{"formula": "AlCu5P", "sg": "#123", "case": "arsenic substituting for phosphorus, sublattice concentration 1/4", "xc": "LDA", "average DOS within approximately ±0.4 eV of the Fermi level [states/eV per atom]": 0.302}
{"formula": "In5CoLa", "sg": "#123", "case": "neutral antisite lanthanum on the indium sublattice (12-fold site), 28-atom supercell, elemental reference states", "xc": "HSE06", "remark": "doubtful: it includes the strain energy of another functional's geometry", "formation energy [eV]": 1.22}
{"formula": "Mn3ScS4", "sg": "#221", "xc": "PBEsol+DMFT", "remark": "not the ground state", "largest paramagnetic-state d-shell local moment at long times [Bohr magnetons]": 4.332, "highest instantaneous on-site magnetic moment of the d electrons [Bohr magnetons]": 4.387}
{"formula": "Sc5Si3", "sg": "#193", "case": "germanium substituting for scandium (8-fold site), sublattice concentration 1/20", "xc": "HSE06", "substitution energy E_sub [eV]": 2.04}
{"formula": "Ga4Te2SeS", "case": "neutral vacancy on the gallium sublattice (site 5 of 8) in a sheet, 32 atoms per supercell", "xc": "HSEsol", "calculated widest DOS gap near the Fermi level EF [eV]": 1.652, "calculated gap between the highest occupied and lowest unoccupied levels [eV]": 0.190, "total magnetization of the cell [Bohr magnetons]": 1, "highest spin magnetic moment among all atomic sites [Bohr magnetons]": 0.347}
{"formula": "Ti4N5", "sg": "I4/m", "xc": "HSE06", "calculated E_gap [eV]": 0.00}
{"formula": "chromium aluminum carbide", "sg": "#166", "case": "(11-20) slab, 7.0 Å slab", "xc": "PBEsol", "total magnetic moment per atom [Bohr magnetons per atom]": 0.71}
{"formula": "RhCr", "sg": "#123", "case": "palladium substituting for rhodium, sublattice concentration 1/16", "xc": "HSE03", "average DOS within approximately ±0.4 eV of the Fermi level [states/eV per atom]": 0.610}